Computed values

With r2SCAN+rVV10, we obtain for Ag$_2$CdSiTe$_4$ (#121) a modulus of rigidity of 14 GPa and a Young's modulus E of 38 GPa.
Calculations on gadolinium nickel silicide (Gd$_3$Ni$_6$Si$_2$) (#229) with r²SCAN yield a modulus of rigidity of 68 GPa and a Young's modulus E of 172 GPa.
Calculations on Pd3As (I-4) with r²SCAN yield a modulus of rigidity of 24 GPa and a Young's modulus E of 70 GPa.
With r2SCAN+rVV10, we obtain for zirconium copper antimonide (Zr$_5$CuSb$_3$) (#193) a modulus of rigidity of 77 GPa and a Young's modulus E of 192 GPa.
With r²SCAN, we obtain for barium manganese oxide (BaMn$_3$O$_6$) (#62) a modulus of rigidity of 40 GPa and a Young's modulus E of 107 GPa.
Calculations on the Zr-Fe-Ga compound ZrFe$_6$Ga$_6$ (#71) with r²SCAN yield a modulus of rigidity of 77 GPa and a Young's modulus E of 195 GPa.
Calculations on Cd2SnSe4 (I-4) with r2SCAN+rVV10 yield a modulus of rigidity of 16 GPa and a Young's modulus E of 42 GPa.
Calculations on ruthenium platinum boride (Ru$_{15}$PtB$_{24}$) (#156) with r²SCAN yield a modulus of rigidity of 169 GPa and a Young's modulus E of 429 GPa.